## PtRh$_6$ (C2/m)
r2SCAN+rVV10 results
N(E) within ~0.2 eV of E$_F$: 1.320 states/eV per atom

## As$_4$Ga$_2$MgSr$_2$ (C2/m), strained +1.5% in shear between [100] and [010]
MS-PBEl results
N(E) within ~0.2 eV of E$_F$: 0.108 states/eV per atom

## AlB2-type B$_2$Ta (P6/mmm), -1% axial strain in the [0001] direction
HSE06 results
N(E) within ~0.2 eV of E$_F$: 0.274 states/eV per atom
avg. Fermi velocity v$_F$: 10.59 10⁵ m/s

## Ti5TaSb2 (P-4m2), +2% uniaxial strain along [001]
r²SCAN results
remark: doubtful: the average over energy may be far from the value at the Fermi level itself, and can even change the other way
N(E) within ~0.2 eV of E$_F$: 1.479 states/eV per atom

## MgZrZn (P4/nmm), +1.5% shear strain between [100] and [001]
r²SCAN results
N(E) within ~0.2 eV of E$_F$: 0.523 states/eV per atom
total energy per atom referenced to zero strain: 0.878 meV/atom
shear stress σ$_s$: 0.939 GPa

## GaSc$_2$Zn$_5$ (Amm2)
WC results
N(E) within ~0.2 eV of E$_F$: 0.464 states/eV per atom

## GaSi (I-4m2)
PBEsol results
N(E) within ~0.2 eV of E$_F$: 0.444 states/eV per atom
avg. Fermi velocity v$_F$: 11.47 10⁵ m/s

## BaNpO$_3$ (Pm-3m)
TM results
remark: doubtful
N(E) within ~0.2 eV of E$_F$: 0.913 states/eV per atom
spin polarisation in the vicinity of the Fermi level: 100 %